Computed values

an O vacancy near the interface of amorphous SiO2 on amorphous InGaZnO4 (model 2), 6.6 Å into the amorphous InGaZnO4 from interface 1 | DFT (r2SCAN) (remark: one site in one model; one charge is only metastable; the defect moves or rebonds away from this site; a lower structure may be missing; the same calculation in HSE06 missed its lab check) | transition level above valence band of amorphous InGaZnO4 (+2/+1): 4.55 eV | transition level above valence band of amorphous InGaZnO4 (+2/0): 2.84 eV